DFT results

bare GaN (10-10) substrate, Si atom (bonded to 2 H and 2 I) of intact adsorbed SiH2I2, coverage = 1.01/nm2; HSE06 ΔSCF on r²SCAN+rVV10 geometries (remark: not checked against measurements; at best metastable, as a reacted form is lower; less sure, as electrons probably drifted into a level that the hole pulls down); E_B(Si 2p3/2) − E_B(Si 2p3/2, Si bonded to 2 H and 2 I in SiH2I2 gas) -0.42 eV